DFT results

RPBE ΔSCF on r2SCAN+rVV10 geometries gives a surface Co atom (bonded to 9 Co, and to Ru of the adsorbate; 0.1 Å below the adsorbate-free surface's top heavy atom) beside the adsorbed product of the step Ru(dmbd)(CO)3 → Ru(dmbd)(CO)2* + CO* (dmbd = 2,3-dimethylbutadiene) on bare Co(0001) (coverage 1.19 per nm²) (remark: its lab check passed, but had no case like this; the product may have lower forms; about the mean of a spin-split line) a Co 2p3/2 binding energy shift relative to the substrate peak of -0.04 eV.
ωB97X-D3(BJ) predicts that gaseous SbMe2 (name: dimethylantimony) has a Hirshfeld charge of the antimony atom of 0.20 e, a q_Hirshfeld per Me ligand of -0.10 e, an integrated spin density on the Sb atom (Hirshfeld partitioning) of 0.89 and an unpaired spin population on each methyl ligand from Hirshfeld analysis of 0.06.